Computed values

Compound	Space group	Functional	Result
ZrCoP	Pnma	r2SCAN meta-GGA	magnetic moment 0.00 μB per atom
barium manganese titanium oxide (Ba2MnTiO6)	Fm-3m	r²SCAN+U	formation energy -2.92 eV per atom